an O-vacancy defect close to the Al₂O₃ (amorphous)/SnO(001) heterointerface (at a depth of 6.1 Å in amorphous Al₂O₃ from interface 2, 3-fold coordinated by Al) was studied in TASK (remark: one site in one model; one charge is only metastable; a lower structure may be missing; the same calculation in HSE06 missed its lab check), where its transition level above valence band of SnO (+2/+1) equals 1.07 eV.